Simulation summary

Q: What does r2SCAN+rVV10 give for LuYRh4 [F-43m, #216]?
A: The mass per unit volume is 10.94 g/cm3, the formation energy with respect to competing phases is 3 meV per atom, the cohesive energy Ec is 6.14 eV/atom and the DOS at the Fermi level is 0.50 per eV per atom.

Q: What does r²SCAN give for Ca2GaNbO6 [R3] (no spin)?
A: The mass per unit volume is 4.86 g/cm3 and the cohesive energy Ec is 6.00 eV/atom.

Q: What does r2SCAN+rVV10 give for Ba2Bi2Sb [Imm2, #44]?
A: The mass per unit volume is 7.20 g/cm3, the formation energy with respect to competing phases is 1 meV per atom, the cohesive energy Ec is 3.46 eV/atom and the DOS at the Fermi level is 0.43 per eV per atom.

Q: What does GGA-PBEsol give for HfTiTc [I4mm, #107]?
A: The mass per unit volume is 10.69 g/cm3 and the DOS at the Fermi level is 1.16 per eV per atom.

Q: What does GGA-PBEsol give for LaRh3B [Pm-3m, #221]?
A: The mass per unit volume is 10.11 g/cm3 and the DOS at the Fermi level is 0.82 per eV per atom.

Q: What does r²SCAN give for WBeB [P63/mmc, #194]?
A: The mass per unit volume is 12.22 g/cm3, the cohesive energy Ec is 6.27 eV/atom and the DOS at the Fermi level is 0.259 per eV per atom.

Task: estimate the r²SCAN result for Li7BaZn [Pmm2, #25].
Answer: mass per unit volume 1.88 g/cm3 and cohesive energy Ec 1.63 eV/atom

Task: estimate the r²SCAN result for SrAu3Ge [P4/nmm, #129].
Answer: mass per unit volume 11.27 g/cm3, formation energy with respect to competing phases -21 meV per atom, cohesive energy Ec 3.74 eV/atom and DOS at the Fermi level 0.43 per eV per atom

Q: What does r2SCAN+rVV10 give for Rb4BeP2 [R-3m]?
A: The mass per unit volume is 2.77 g/cm3, the formation energy with respect to competing phases is -62 meV per atom and the cohesive energy Ec is 2.53 eV/atom.

Q: What does r2SCAN+rVV10 give for CdTl3Bi [I4mm, #107]?
A: The mass per unit volume is 10.84 g/cm3, the formation energy with respect to competing phases is 53 meV per atom, the cohesive energy Ec is 2.16 eV/atom and the DOS at the Fermi level is 0.41 per eV per atom.

Task: estimate the r²SCAN result for InTiO3I [R-3, #148].
Answer: mass per unit volume 3.95 g/cm3, formation energy with respect to competing phases 46 meV per atom and cohesive energy Ec 5.08 eV/atom

Task: estimate the r²SCAN result for HgSn(BO3)2 [R-3].
Answer: mass per unit volume 6.57 g/cm3, formation energy with respect to competing phases 3 meV per atom and cohesive energy Ec 5.24 eV/atom